Li2CrBr4 (No. 12), +1.6% biaxial strain parallel to (010) by MGGAC -> magnetic moment 0.00 μB per atom
BaTlO3 (Pm-3m) by DFT-LDA -> volume 15.1 Å³ per atom
HfTi2SnS8 (No. 156) by DFT-LDA (remark: doubtful: it includes the strain energy of another functional's geometry) -> formation energy -1.24 eV per atom
Pb2GeTe3 (No. 71) by DFT (PBEsol) -> electron effective mass 0.11 electron masses
Ti4VAl3 (No. 139) by DFT (PBEsol) -> lowest optical phonon at the zone centre (negative if imaginary) 148.0 cm⁻¹
MgPt5Pd2 (No. 139) by MACE-MPA-0 (machine-learned potential) -> volume 15.4 Å³ per atom
NiCu6Zn (No. 123), -0.75% biaxial strain parallel to (001) by SevenNet-0 (machine-learned potential) -> volume 11.9 Å³ per atom
Cs2TlAlCl6 (P4/mmm) by PET-OMAD-S (machine-learned potential) -> elastic constant C44 4.43 GPa, Poisson's ratio (Hill average) 0.303, longitudinal speed of sound in a polycrystal 2.865 km/s, transverse speed of sound in a polycrystal 1.524 km/s, elastic Debye temperature 162.1 K
C6H5ClN2 (No. 2) by rVV10 -> lowest optical phonon at the zone centre (negative if imaginary) 42.02 cm⁻¹
Pb3ZnSSe3 (No. 38), at a pressure of 1 GPa by r2SCAN meta-GGA -> volume 27.3 Å³ per atom
MgZn2Cl6 (No. 12) by r2SCAN+rVV10 -> electron effective mass 0.45 electron masses
Ta5Au3 (No. 123) by HSE06 hybrid DFT -> lowest optical phonon at the zone centre (negative if imaginary) 40.09 cm⁻¹
Co3Al2 (No. 166), under uniaxial strain of -1.6% in the [0001] direction by DFT (PBEsol) -> magnetic moment 0.49 μB per atom
Rh5Ni (No. 164) by r2SCAN meta-GGA -> magnetic moment 0.22 μB per atom
C10H8N2 (No. 14), at a pressure of 3 GPa by HSE06+BSE -> binding energy of the lowest direct exciton 0.957 eV, energy of the lowest bright exciton 2.958 eV, refractive index at 589 nm with excitons 2.047
TaSn2 (No. 180) by r2SCAN meta-GGA -> transverse speed of sound in a polycrystal 2.603 km/s, elastic Debye temperature 314.1 K